Crystal  Case  Theory  Remark  Quadrupole coupling C_Q of ¹¹⁵In [MHz]
a-InGaZnO4  In atom (bonded to 5 O; 2.84 Å from the defect) at interstitial H (charge +1; as a hydroxyl; nearest metals Zn at 2.5 Å, Zn at 2.5 Å, In at 2.6 Å, In at 2.8 Å and In at 3.1 Å)  LAK on r²SCAN geometries  such values missed their lab check, which had only other elements; a learned potential made the glass; includes a lasting rearrangement of the glass  251